Computed values

* gaseous Y(EtCp)3, name: tris(ethylcyclopentadienyl)yttrium: ωB97M-V//ωB97X-D3(BJ) (remark: not checked against measurements) vertical ionisation energy (VIE) 7.05 eV, adiabatic IP 6.84 eV
* Cu (111), bare, reaction HfCl4 → HfCl3* + Cl* at a full inhibitor layer of 1,2,4-triazole (bound by triazole → C2H2N3* + ½ H2; 5.4 per nm²), 10 Pa gas pressure, 1.48 nm² cell: transition-state theory on rev-vdW-DF2//r2SCAN+rVV10 (remark: not checked against measurements; from a constrained structure, not a true saddle; the inhibitors move aside, over an unknown barrier; with estimated vibrations) Arrhenius activation energy of the surface reaction starting from the adsorbed state at 250 °C 0.47 eV, base-10 logarithm of the unimolecular rate constant from the adsorbed state in s⁻¹ at 250 °C 8.6, lg(k_rev/s⁻¹), T = 250 °C 6.5, lg(rf / s⁻¹) per site, reverse reaction excluded, T = 250 °C 4.1
* gas-phase reaction GaCl2(OiPr) → GaCl2 + OiPr: ωB97M(2)//PBE0-D3(BJ) (remark: not checked against measurements) ΔH_diss(298 K) of the bond 374.6 kJ mol⁻¹
* loss of one H atom from adsorbed CH3C to the Rh(111) surface, leaving CH2C* and H*: RPBE//rev-vdW-DF2 Ea from the adsorbed reactant 1.05 eV